{"formula": "ScGe2", "sg": "Cmcm", "case": "(041) surface", "xc": "DFT-r2SCAN", "surface energy [J/m²]": 1.17}